First-principles data

Ti3Cu4 in #139, cadmium substituting for titanium (10-fold site), substitution level 1/15; r²SCAN; lattice constant a 3.116 Å; lattice constant c 19.88 Å; mean distance from the doped site to its 10 nearest neighbours 2.702 Å; change in volume per atom 0.637 %
Ba2AlTe4 in #11, arsenic substituting for tellurium (site 1 of 3), substitution level 1/16; r²SCAN; lattice constant a 8.137 Å; lattice constant b 6.792 Å; lattice constant c 9.934 Å; mean distance from the doped site to its nearest neighbour 2.362 Å; change in volume per atom -0.319 %
BaPtTe in P63/mmc, neutral O interstitial, 24-atom cell; mBJ (remark: doubtful); net spin moment of the cell 0.226 μB; largest spin moment on one atom 0.028 μB
ordered Cd0.2Hg0.8Se0.3S0.1Te0.6 in #6; PET-MAD-S 1.6 (machine-learned potential); bulk modulus 41 GPa
CaZrCu2 in P4/mmm, Ti substituting for Zr, 1 in 8; SevenNet-l3i5 (machine-learned potential); substitution energy 0.16 eV
HfZrTi2N4 in R-3m; PBEsol; volume 10.5 Å³ per atom
PbCdSn2Se4 in #47, neutral vacant tin site, 32-atom cell, μi = μi(pure element); PBEsol (remark: doubtful); formation energy 0.84 eV
Y4RhNi3 in Pmm2, Fe substituting for Ni (site 1 of 3), 1 in 12; PBEsol; density of states within about 0.4 eV of the Fermi level 0.757 states/eV per atom; spin polarisation near the Fermi level -7.15 %; net spin moment of the cell 1.124 μB; largest spin moment on one atom 1.370 μB
Y3Au2Ga in #123, neutral yttrium self-interstitial, 24-site supercell; LDA; density of states within about 0.4 eV of the Fermi level 0.665 states/eV per atom
Si4C in #141; BEEF-vdW; calculated band gap 0.00 eV [expt.: Si0.8C0.2 (alloy, amorphous): band gap 2.0 eV (film, plasma-deposited from SiH4 and C2H4)]
(001) PbAl2TiO6 surface in #15, film 5.5 angstroms in thickness; HSE06; ionization potential 6.86 eV
LaPdGeN in #129; PET-MAD-S 1.6 (machine-learned potential); elastic constant C44 63.20 GPa; Poisson's ratio (Hill average) 0.323; longitudinal speed of sound in a polycrystal 4.747 km/s; transverse speed of sound in a polycrystal 2.428 km/s; elastic Debye temperature 312.3 K
LiSbS in P21/m, (010) surface, 10.9 Å film; r²SCAN; mean distance to the nearest neighbour 2.425 Å; distance between the film's outermost nuclei 8.873 Å; shortest distance between two atoms 2.386 Å
(100) ordered Zr0.5Ti1.5Ge surface in #107, film 7.4 angstroms in thickness; PBEsol; density of states within about 0.2 eV of the Fermi level 1.443 states/eV per atom
Sn2Si5CGe6 in #1, neutral vacant silicon site (site 5 of 5), 28-site supercell; r²SCAN; calculated gap between filled and empty levels 0.000 eV
Cd3ZnSTe2Se in Pm; PBEsol; bulk modulus 48 GPa